| Compound | Case | Method | Remark | Result |
|---|---|---|---|---|
| O vacancy with added NH near the a-SiO₂/a-InGaZnO₄ interface | z = 3.3 Å into amorphous InGaZnO₄, with z = 0 at interface 1 | r²SCAN | one site in one model; the passivant doesn't stay bonded at the defect; its depth differs with its charge; this method missed its lab check | O–H separation at charge state +6 0.970 angstrom; harmonic O-H stretching-mode wavenumber (q = +6) 3710 1/cm; anharmonic O–H stretching frequency, charge state +6 3540 1/cm; harmonic O–D stretching frequency, charge state +6 2701 1/cm; anharmonically corrected O-D stretch wavenumber for charge state +6 2610 1/cm |
| (V_O + H) near the interface of amorphous SiO₂ with overlying orthorhombic Hf₀.₅Zr₀.₅O₂(100) | z = 1.9 Å into amorphous SiO₂, with z = 0 at interface 1 | r²SCAN | one site in one model; the passivant doesn't stay bonded at the defect; this method missed its lab check | O–H separation at charge state +1 0.966 angstrom; harmonic O-H stretching-mode wavenumber (q = +1) 3740 1/cm; anharmonic O–H stretching frequency, charge state +1 3560 1/cm; harmonic O–D stretching frequency, charge state +1 2723 1/cm; anharmonically corrected O-D stretch wavenumber for charge state +1 2627 1/cm |
| substitutional N on an O site with added H near the amorphous HfO₂/amorphous In₂O₃ interface | z = 5.5 Å into amorphous In₂O₃, with z = 0 at interface 1 | r²SCAN | one site in one model; the passivant doesn't stay bonded at the defect; this method missed its lab check | O–H separation at charge state +6 1.046 angstrom; harmonic O-H stretching-mode wavenumber (q = +6) 2189 1/cm; anharmonic O–H stretching frequency, charge state +6 1504 1/cm; harmonic O–D stretching frequency, charge state +6 1594 1/cm; anharmonically corrected O-D stretch wavenumber for charge state +6 1177 1/cm |
| O dangling bond (backed by one Si) with added H near the interface of amorphous SiO2 on monolayer MoS2 | z = 0.5 Å into amorphous SiO₂, with z = 0 at interface 1 | r²SCAN+rVV10 | one site in one model; this method missed its lab check | O–H separation at charge state 0 0.963 angstrom; harmonic O-H stretching-mode wavenumber (q = 0) 3767 1/cm; anharmonic O–H stretching frequency, charge state 0 3573 1/cm; harmonic O–D stretching frequency, charge state 0 2743 1/cm; anharmonically corrected O-D stretch wavenumber for charge state 0 2639 1/cm |
| near-interface V_O–H defect in the m-HfO₂(001)/a-SiO₂ stack | z = 0.6 Å into amorphous SiO₂, with z = 0 at interface 1 | r²SCAN | one site in one model; the passivant doesn't stay bonded at the defect; this method missed its lab check | O–H separation at charge state +3 1.006 angstrom; harmonic O-H stretching-mode wavenumber (q = +3) 2899 1/cm; anharmonic O–H stretching frequency, charge state +3 2486 1/cm; harmonic O–D stretching frequency, charge state +3 2110 1/cm; anharmonically corrected O-D stretch wavenumber for charge state +3 1893 1/cm |
| Si-site Al complexed with H in the vicinity of the interface between SiO₂ and basal-plane 4H-SiC | 4H-SiC(0001) Si-face/SiO₂, interface no. 1, 0.6 Å on the semiconductor side | r²SCAN | one site in one model; its depth differs with its charge; this method missed its lab check | O–H separation at charge state 0 0.972 angstrom; harmonic O-H stretching-mode wavenumber (q = 0) 3652 1/cm; anharmonic O–H stretching frequency, charge state 0 3465 1/cm; harmonic O–D stretching frequency, charge state 0 2659 1/cm; anharmonically corrected O-D stretch wavenumber for charge state 0 2559 1/cm |